{"formula": "Mn3Al", "sg": "P63/mmc", "case": "on the lattice of Mn3Ga", "xc": "LDA", "net magnetization [μ_B/atom]": 0.4}
{"formula": "NaMnBi", "sg": "P4/nmm", "xc": "TASK", "net magnetization [μ_B/atom]": 0.0}
{"formula": "Ba2CoPO6", "sg": "Fm-3m", "xc": "PBEsol", "net magnetization [μ_B/atom]": 0.4}
{"formula": "Y2Ru2O7", "sg": "Fd-3m", "case": "-3% biaxial strain in the (001) plane, other dimensions held", "xc": "HSE06", "remark": "doubtful: the run may have ended in a false, metastable or unconverged electronic or spin state", "net magnetization [μ_B/atom]": 0.0}
{"formula": "cubic Laves phase UAl2", "case": "+2.4% strain along [001], no Poisson relaxation", "xc": "PBEsol", "net magnetization [μ_B/atom]": 0.8}
{"formula": "TiTaNbCo", "sg": "F-43m", "case": "on the lattice of TiTaMoCo", "xc": "rSCAN", "net magnetization [μ_B/atom]": 0.1}
{"formula": "BaPrAlO4", "sg": "Fmm2", "xc": "N12", "remark": "doubtful: it relaxed to a cell whose proportions differ from the given one's by over 8%", "net magnetization [μ_B/atom]": 0.3}
{"formula": "NaLi2CrO4", "sg": "I-42m", "case": "under an applied pressure of 10 GPa", "xc": "PBEsol", "net magnetization [μ_B/atom]": 0.1}